PtCuZn₂ (P4/mmm, #123) by DFT-r2SCAN → permittivity at 633 nm (ε1) -11, permittivity at 633 nm (ε2) 6.3
Hf₂NbZn₂ (C2/m, #12) by DFT-r2SCAN → permittivity at 633 nm (ε1) -1.2, permittivity at 633 nm (ε2) 23